* diamond cubic Si in Fd-3m, Pd on Si's site, charge -1, spin 1/2, about C1 symmetry: HSE06 (remark: not the lowest state that a search found; the ground state is unsure) net unpaired spin on all palladium atoms combined 0.22 electrons, net unpaired spin on all silicon atoms combined 0.78 electrons